Calculated properties

Formula; Case; Functional; Remark; ΔEB(O 1s, initial state) with respect to the pristine-film O average [eV]; Initial-state chemical shift of the O 1s XPS binding energy from the same atom's defect-free value [eV]
InGaZnO₄ (amorphous, quench rate = 3 K/ps); "O atom (bonded to 3 In; 3.89 Å from the defect) at an O vacancy holding two H (charge +2; as one H on metal and a hydroxyl; the missing O was bonded to 1 In, 1 Ga and 2 Zn; nearest metals Ga at 1.9 Å, Zn at 2.1 Å, Zn at 2.5 Å, In at 2.6 Å and Ga at 3.5 Å)"; DFT-r2SCAN; "not checked against measurements; a learned potential made the glass; includes a lasting rearrangement of the glass; without the cell's charged background, about 0.2 eV higher per unit of positive charge; with the core hole its sign may differ"; -0.55; 0.02